Computed values

## elementary step CH2C(O)CCO* + O* → CHC(O)CCO* + OH* on Ir(211)
rev-vdW-DF2 results
remark: this method missed its lab check
activation energy Ea (reference: reactants adsorbed separately): 1.73 eV

## elementary step MoO2(C2H5)Br* + H* → MoO2Br* + C2H6* on Mo(110)
rev-vdW-DF2 results
remark: this method missed its lab check; the saddle is only one stage's, and another may be higher; DFT didn't follow the whole path
activation energy Ea (reference: reactants adsorbed separately): 1.40 eV